DFT results

Compound & Space group & System & Theory & Remark & Result \\
\hline
tetragonal Pb$_2$ZnReO$_6$ & I4/m, no. 87 & - & PBEsol & - & electronic density of states near the Fermi level (within about 0.4 eV) 0.428 states/eV per atom; near-E$_F$ spin polarization 20.85 %; highest spin moment of any atom 0.408 μ_B \\
Co3Sn2S2 & R-3m & neutral Sn vacancy (6-fold site), 28-atom cell & PBEsol & - & electronic density of states near the Fermi level (within about 0.4 eV) 0.549 states/eV per atom; net spin magnetization integrated over the cell 0.000 μ_B; highest spin moment of any atom 0.000 μ_B \\
hexagonal HfZrPd$_4$In$_2$ & P$\bar{6}$m2, no. 187 & - & HSE06 & - & electronic density of states near the Fermi level (within about 0.4 eV) 0.465 states/eV per atom \\
hexagonal La$_5$Si$_3$O & P6$_3$/mcm, no. 193 & point defect B$_{\mathrm{O}}$, on 1 of 4 sublattice sites & r²SCAN & - & electronic density of states near the Fermi level (within about 0.4 eV) 0.564 states/eV per atom \\
rhombohedral Sc$_3$Rh$_4$Ga & R$\bar{3}$m, no. 166 & neutral point defect V$_{\mathrm{Ga}}$, 32-atom supercell & r2SCAN+SOC & - & electronic density of states near the Fermi level (within about 0.4 eV) 0.306 states/eV per atom \\
tetragonal In$_4$SbTe$_3$ & I4/mmm, no. 139 & point defect Br$_{\mathrm{Te}}$ (site 2 of 2), on 1 of 12 sublattice sites & r²SCAN & - & electronic density of states near the Fermi level (within about 0.4 eV) 0.345 states/eV per atom \\
tetragonal Y$_2$Pd$_5$Ag & I4/mmm, no. 139 & point defect Cu$_{\mathrm{Ag}}$, on 1 of 4 sublattice sites & HSE06 & doubtful & electronic density of states near the Fermi level (within about 0.4 eV) 0.136 states/eV per atom \\
hexagonal Ni$_2$Si$_3$ & P6$_3$/mmc, no. 194 & point defect Pt$_{\mathrm{Ni}}$, on 1 of 12 sublattice sites & PBEsol & - & electronic density of states near the Fermi level (within about 0.4 eV) 0.276 states/eV per atom \\
orthorhombic VPd$_{11}$ & Cmmm, no. 65 & - & HSEsol & - & electronic density of states near the Fermi level (within about 0.4 eV) 0.776 states/eV per atom \\
Hf4S3Se4Te & P3m1 & Zr substituting for Hf (site 2 of 4), 25% Zr & r2SCAN+D3(BJ) & - & electronic density of states near the Fermi level (within about 0.4 eV) 0.188 states/eV per atom \\
orthorhombic Pd$_3$Cu$_{13}$ & Amm2, no. 38 & neutral point defect Pd$_{\mathrm{Cu}}$ (site 5 of 7), 32-atom supercell & PBEsol & - & electronic density of states near the Fermi level (within about 0.4 eV) 0.335 states/eV per atom \\
monoclinic TaMoS$_2$Te$_2$ & Pm, no. 6 & neutral point defect H$_{\mathrm{i}}$, 24-atom supercell & OFR2 & doubtful: the average over energy may be far from the value at the Fermi level itself, and can even change the other way & electronic density of states near the Fermi level (within about 0.4 eV) 0.491 states/eV per atom \\
triclinic Zr$_2$TaMoC$_4$ & P1, no. 1 & point defect Sc$_{\mathrm{Ta}}$, on 1 of 4 sublattice sites & BLYP & - & electronic density of states near the Fermi level (within about 0.4 eV) 0.369 states/eV per atom \\
tetragonal MgPd$_2$Ga & P4/mmm, no. 123 & neutral point defect H$_{\mathrm{i}}$, 32-atom supercell & LAK & - & electronic density of states near the Fermi level (within about 0.4 eV) 0.323 states/eV per atom \\
orthorhombic Ti$_5$TaAl$_6$ & Cmmm, no. 65 & neutral point defect V$_{\mathrm{Ti}}$ (next to 8 Al, 1 Ta and 3 Ti), 36-atom supercell & PBEsol & - & electronic density of states near the Fermi level (within about 0.4 eV) 0.821 states/eV per atom \\
orthorhombic AuSb & Pnma, no. 62 & - & r²SCAN & doubtful & electronic density of states near the Fermi level (within about 0.4 eV) 0.471 states/eV per atom \\
tetragonal NpOS & P4/nmm, no. 129 & - & AM05+U & doubtful & electronic density of states near the Fermi level (within about 0.4 eV) 0.776 states/eV per atom; near-E$_F$ spin polarization 89.23 % \\
trigonal RhNi$_3$Se$_8$ & P$\bar{3}$m1, no. 164 & - & HSE06+D3(BJ) & - & electronic density of states near the Fermi level (within about 0.4 eV) 0.206 states/eV per atom \\
MgAuSe2O6 & P-1 & - & PBEsol & doubtful: it relaxed to a cell whose proportions differ from the given one's by over 8% & electronic density of states near the Fermi level (within about 0.4 eV) 0.195 states/eV per atom \\
triclinic CaGa$_4$ & P$\bar{1}$, no. 2 & neutral point defect V$_{\mathrm{Ga}}$ (site 1 of 2), 25-atom supercell & HSE06 & - & electronic density of states near the Fermi level (within about 0.4 eV) 0.223 states/eV per atom \\
cubic Cu$_3$Ga & Pm$\bar{3}$m, no. 221 & - & PBEsol & - & electronic density of states near the Fermi level (within about 0.4 eV) 0.299 states/eV per atom \\
monoclinic Zr$_3$TiMo$_4$Ge$_4$ & Pm, no. 6 & - & LDA & - & electronic density of states near the Fermi level (within about 0.4 eV) 0.522 states/eV per atom \\
tetragonal SrMgAl$_3$ & I$\bar{4}$m2, no. 119 & neutral point defect Mg$_{\mathrm{Al}}$ (4-fold site), 45-atom supercell & r²SCAN & - & electronic density of states near the Fermi level (within about 0.4 eV) 0.289 states/eV per atom \\
hexagonal Pt$_2$Sn$_3$ & P6$_3$/mmc, no. 194 & point defect Lu$_{\mathrm{Sn}}$ (10-fold site), x_Lu = 16.7% & HSE06 & - & electronic density of states near the Fermi level (within about 0.4 eV) 0.230 states/eV per atom \\
orthorhombic La$_2$CoPt$_3$Ge$_4$ & C222, no. 21 & point defect Pd$_{\mathrm{Pt}}$ (4-fold site), on 1 of 9 sublattice sites & PBEsol & - & electronic density of states near the Fermi level (within about 0.4 eV) 0.558 states/eV per atom; near-E$_F$ spin polarization -3.96 %; net spin magnetization integrated over the cell 3.646 μ_B; highest spin moment of any atom 1.075 μ_B \\
rhombohedral SrMgPdAg & R3m, no. 160 & point defect Cu$_{\mathrm{Pd}}$, on 1 of 8 sublattice sites & HSE06 & - & electronic density of states near the Fermi level (within about 0.4 eV) 0.356 states/eV per atom \\
orthorhombic Ni$_5$Al & Cmmm, no. 65 & point defect Sn$_{\mathrm{Al}}$, on 1 of 6 sublattice sites & HISS & - & electronic density of states near the Fermi level (within about 0.4 eV) 0.228 states/eV per atom; near-E$_F$ spin polarization -7.39 %; net spin magnetization integrated over the cell 17.88 μ_B; highest spin moment of any atom 0.819 μ_B \\
orthorhombic LaTa$_2$N$_4$ & Cmcm, no. 63 & point defect Lu$_{\mathrm{La}}$, on 1 of 6 sublattice sites & r²SCAN & - & electronic density of states near the Fermi level (within about 0.4 eV) 0.162 states/eV per atom \\
triclinic Ag$_2$Sn$_3$GeTe$_6$ & P$\bar{1}$, no. 2 & - & SOGGA & - & electronic density of states near the Fermi level (within about 0.4 eV) 0.359 states/eV per atom \\
monoclinic SrNiSi$_2$ & P2$_1$/m, no. 11 & - & AM05 & - & electronic density of states near the Fermi level (within about 0.4 eV) 0.448 states/eV per atom \\
hexagonal Mo$_2$Ga$_2$C & P6$_3$/mmc, no. 194 & point defect Ir$_{\mathrm{Mo}}$, on 1 of 16 sublattice sites & PBEsol & - & electronic density of states near the Fermi level (within about 0.4 eV) 0.411 states/eV per atom \\
TaCu3 & P4/mmm & - & r2SCAN+D3(BJ)-ATM+SOC & - & electronic density of states near the Fermi level (within about 0.4 eV) 0.567 states/eV per atom \\